First-principles data

DFT-PBE gives AlB2-type YSi2 (remark: without LO-TO splitting) a maximum zone-center phonon frequency (no LO-TO splitting) of 396 cm⁻¹.
DFT-r2SCAN predicts that H4MnO2Br2 (C2/m) (+1% uniaxial strain along [010]) (remark: not the ground state) has a net spin moment of 0.6 Bohr magnetons per atom.
SCAN predicts that TiGa3 (Pm-3m) (on the lattice of ScGa3) has a density of states within about 0.2 eV of the Fermi energy of 0.569 states/eV per atom and an avg. Fermi velocity vF of 5.609 10⁵ m/s.
DFT-PBE predicts that HfSrO2F2 (R3m, No. 160) has a volume per atom of 14 A^3/atom.
DFT-PBE gives Al2Ni2Co (I4/mmm, No. 139) a ρ × λ parallel to the c axis of 13.30 10⁻¹⁶ Ω m².
DFT-PBE gives VTiHf2O8 (P2/m, No. 10) ([001]–[010] shear strain: +3%) an average nearest-neighbor distance ⟨dNN⟩ of 1.978 angstrom, a smallest first-neighbour distance of oxygen of 1.908 angstrom and a largest O–ligand distance in the first coordination shell of 2.118 angstrom.
DFT (LDA) gives SnZnO2 (P4mm, No. 99) an elastic constant C11 of 104.6 GPa, an elastic constant C12 of 94.94 GPa, an elastic constant C13 of 7.42 GPa, an elastic constant C33 of 20.53 GPa and an elastic constant C44 of -8.93 GPa.
DFT-PBEsol predicts that MnS (Cmc21) (-1.5% uniaxial strain along [100]) has a maximum atom-resolved spin moment of 3.763 Bohr magnetons, an E(ε) − E(0) of 0.813 meV per atom and a uniaxial stress (tension positive) of -0.721 GPa. Experiment gives unstrained MnS (α, Fm-3m) an ordered moment of 5 μB (for Mn, 4.2 K).
DFT-PBE predicts that Ni4MoTi (F-43m, No. 216) has a density of states within about 0.2 eV of the Fermi energy of 1.300 states/eV per atom, a spin polarization P close to the Fermi level of -0.71 % and a maximum atom-resolved spin moment of 0.897 Bohr magnetons.
PBE+D3(BJ) gives Pb2CGe (P-4m2) (remark: without LO-TO splitting) a maximum zone-center phonon frequency (no LO-TO splitting) of 413 cm⁻¹.
DFT (LDA) predicts that Fe2CoNi (P2/m) (-1% uniaxial strain along [010]) has a density of states within about 0.2 eV of the Fermi energy of 0.958 states/eV per atom, an avg. Fermi velocity vF of 2.792 10⁵ m/s, a spin polarization P close to the Fermi level of -67.66 % and a maximum atom-resolved spin moment of 2.687 Bohr magnetons.
MACE-MPA-0 (machine-learned potential) gives AlCoNi (F-43m, No. 216) a bulk elastic modulus of 128 GPa.